polar o-ZrO₂ co-doped on the cation sublattice with Sc (3.12%) and Ta (3.12%), zero stress, single Zr₃₀ScTaO₆₄ SQS, homogeneous polarization switching via Pbcm, O ions crossing the cation planes / r2SCAN+rVV10 (remark: not checked against measurements) / switching barrier: 129.9 meV per formula unit / energy of the reversed state relative to the start, with the dopants left in place: -0.3 meV per formula unit / spontaneous polarization (half the charge switched along c): 66.9 μC/cm²
a-In-Zn-O (cation ratio In:Zn = 1:3), In atom (neighbours O at 2.12, 2.19, 2.20, 2.20, 2.24 and 2.33 Å; nearest metal Zn at 2.96 Å; 4.71 Å from the defect) at an O vacancy holding two H (charge +1; as two H on metals; the missing O was bonded to 4 Zn; nearest metals Zn at 1.7 Å, Zn at 2.0 Å, Zn at 2.5 Å, Zn at 3.2 Å and Zn at 3.5 Å) / HSE06 on r2SCAN geometries (remark: a learned potential made the glass; the structure isn't a minimum in HSE06; this form is never the stable one in HSE06) / net s spin on the atom (in its PAW sphere): -0.001 electrons / net p spin on the atom (in its PAW sphere): -0.001 electrons / net d spin on the atom (in its PAW sphere): 0.000 electrons
Si(100)(2×1) with 0.5 ML OH and 0.5 ML H paired on each dimer, with OH confined to one side of the row, C atom (in C11H24N3Zr; bonded to 3 H and N; C-N 1.47 Å; one of 4 alike) of reacted ZrCp(NMe2)3 (turned into C11H24N3Zr (with H from the slab, on O)), surface coverage 0.85 nm⁻² / r2SCAN ΔSCF on r2SCAN+rVV10 geometries (remark: its lab check passed, but had no case like this; other products may be lower) / core-level C 1s binding energy (from the vacuum level of the adsorbate-free surface, calibrated to one measured line): 290.38 eV
melt-quenched amorphous InGaZnO₄ (quench rate 270 K/ps), In atom (bonded to 4 O and 1 H; to 5 O without the defect; 1.78 Å from the defect) at interstitial H (charge -1; as H on metal; nearest metals Zn at 1.7 Å, In at 1.8 Å, Ga at 2.5 Å, Zn at 3.3 Å and Zn at 3.3 Å) / HSE06 on r2SCAN geometries (remark: such values missed their lab check, which had only other elements; a learned potential made the glass; usually not the lowest form at this charge; the sign means little, as η is near 1) / quadrupole coupling C_Q of ¹¹⁵In: -180 MHz